Computed values

KFe(SO4)2 (C2/m) was studied in r2SCAN+U, where its magnetic moment equals 0.00 μ_B/atom.
Within r2SCAN, Rb2MnH5 (P4/mmm) is found to have a magnetic moment of 0.00 μ_B/atom.
Ba3MgRhO6 (R-3c) was studied in r2SCAN, where its magnetic moment equals 0.09 μ_B/atom.
Within r2SCAN+U, cerium(III) bromide (P63/m) is found to have a magnetic moment of 0.25 μ_B/atom.
GdPdP (P63/mmc) was studied in r2SCAN, where its magnetic moment equals 2.36 μ_B/atom.
Within r2SCAN, orthorhombic La-123 is found to have a magnetic moment of 0.00 μ_B/atom.
Ag2CrF6 (P-1) was studied in r2SCAN+U, where its magnetic moment equals 0.22 μ_B/atom.
Ba7MnFe6F34 (C2/m) was studied in r2SCAN+U, where its magnetic moment equals 0.10 μ_B/atom.
RbYbS2 (R-3m) was studied in r2SCAN+rVV10, where its magnetic moment equals 0.00 μ_B/atom.
RhRuF6 (R-3) was studied in r2SCAN, where its magnetic moment equals 0.00 μ_B/atom.
GdZnPO (R-3m) was studied in r2SCAN, where its magnetic moment equals 0.00 μ_B/atom.
vanadium(III) oxyfluoride (Pmn21) was studied in r2SCAN+U, where its magnetic moment equals 0.67 μ_B/atom.